Computed values

DFT-r2SCAN gives Ho₄BS₃(201) (Cmmm) a γ_surf of 0.86 J/m^2.
DFT-r2SCAN gives ordered Sc₀.₂₅Al₀.₇₅N (Amm2) a magnetic moment per atom of 0.00 μB/atom.
r2SCAN, harmonic predicts that Cu₂HgSnTe₃S (Cm) has a one-dimensional root-mean-square displacement of copper at 298 K from r2SCAN of 0.1431 Å.
DFT-r2SCAN predicts that Fe3Pd4 (I4/mmm) has a calculated energy gap of 0.00 eV.
DFT-PBEsol gives Zr3Co3Tl (Cmcm) a volume of 16.6 A^3/atom.
DFT-r2SCAN predicts that BaGa₂Sb₂O₇(01-12) (R32) has a γ_surf of 0.79 J/m^2.
DFT-HSE06 gives CuAl₃As₂Se₂ (P-4m2) a calculated direct band gap of 2.05 eV, a calculated E_g (with SOC) of 1.99 eV, a mass density of 4.19 g/cm^3 and a decomposition energy (negative if stable) of 11 meV/atom.
G0W0@r2SCAN gives Ag₂O₃ (Fdd2) (start: r²SCAN, carriers: holes) a m_h* (G0W0, lightest direction) of 3.46 m₀, a G₀W₀ quasiparticle hole mass in the direction of largest mass of 5.58 m₀, an assured G0W0 hole DOS effective mass of 3.33 m₀, a p-type Fermi surface complexity factor N_v*K* from G0W0 of 2.1 and an assured Fermi surface complexity factor for holes from G0W0 of 0.9.
DFT-r2SCAN predicts that YFe₅B₂(010) (Immm) has a γ_surf of 2.27 J/m^2.
DFT-r2SCAN gives Mg₂MnFe₃ (P6₃/mmc) (remark: the magnetic order is undecided) a maximum atomic magnetic moment μ_max of 3.31 Bohr magnetons, a saturation magnetization of 0.41 T, an absolute DOS spin polarization at E_F of 36 % and an energy change from FM to the most stable non-FM ordering of -69 meV per magnetic atom.
r2SCAN+rVV10 predicts that BiInO₂ (P6₃/mmc) has a formation enthalpy of -1.42 eV atom⁻¹.
DFT-r2SCAN gives BaNd₂ZnS₅(001) (I4/mcm) a γ_surf of 0.73 J/m^2.